Task: estimate the PBEsol, Reuss's bound at 300 K result for Mg5Ga2Pb in I4/mcm, #140.
Answer: Reuss-averaged bulk modulus at 300 K (PBEsol) 37.6 GPa

Task: estimate the r2SCAN, quasi-harmonic to first order result for TmRh4B4 in P4_2/nmc, #137.
Answer: αV/3 at 300 K (r2SCAN) 8.0 ppm/K, mean αL (r²SCAN, 300–1000 K) 9.2 ppm/K, thermodynamic Gruneisen parameter γth at T = 300 K from the r2SCAN meta-GGA 1.93 and r2SCAN thermal pressure coefficient at 300 K 5.81 MPa/K

Q: What does r²SCAN give for Ti3Mo3Sn2 in R32, #155?
A: The maximum local magnetic moment is 0.29 μB, the saturation magnetisation μ_0M_s is 0.09 T, the abs((N_↑ − N_↓)/(N_↑ + N_↓)) at EF is 10 % and the energy advantage of parallel spin alignment over the best alternative arrangement is 8 meV per magnetic atom.

Task: estimate the r²SCAN result for Li2AuVS4 in P-42m, #111.
Answer: crystallographic density Dx 3.20 g/cm^3, energy above the convex hull of competing phases 42 meV atom⁻¹ and cohesive energy of the solid 3.84 eV/atom

Q: What does r²SCAN give for YAg2Si2 in I4/mmm, #139?
A: The formation enthalpy is -0.42 eV/atom.

Measurements on BaSiO3 (P212121) find a formation enthalpy of -3.3655 eV/atom (298 K).
Q: What does r²SCAN give for barium metasilicate in Cmc2_1, #36?
A: The formation enthalpy is -3.22 eV/atom.

Q: What does HSE06 give for ordered Sn0.5Ge0.5I2 in P2_1/m, #11?
A: The computed minimum direct band gap is 1.89 eV and the computed band gap including spin-orbit coupling is 1.61 eV.

Task: estimate the r2SCAN, of the electrons alone, at long wavelengths result for fergusonite lutetium orthoniobate.
Answer: refr. index 2.150 and n_max − n_min 0.123